With r²SCAN, we obtain for an O atom (bonded to 2 In and 1 Ga; 3.85 Å from the defect) at an O vacancy (charge +2; the missing O was bonded to 3 In and 1 Ga; nearest metals In at 2.1 Å, Ga at 2.3 Å, In at 2.5 Å, In at 3.0 Å and Ga at 3.3 Å) in amorphous InGaZnO4 (remark: such values missed their lab check; a learned potential made the glass; includes a lasting rearrangement of the glass) a C_Q (e²qQ/h) of ¹⁷O of 3.98 MHz and an asymmetry ηQ of the quadrupole coupling tensor of 0.32.